Calculated properties

orthorhombic MoRuSi (space group #62), hydrogen in an interstitial position (Hᵢ)
functional: r²SCAN
H binding energy (one added atom): -0.18 eV
relaxation volume of one H interstitial: 3.1 Å3
H-induced change in net cell magnetic moment (one atom added): 0.86 μ_B